{"formula": "rhombohedral BFO", "xc": "r2SCAN", "density [g/cm³]": 8.34, "energy above competing phases [meV/atom]": 8, "cohesive energy [eV/atom]": 4.57, "observed": "density 8.331 g/cm³ (perovskite, from unit-cell volume)"}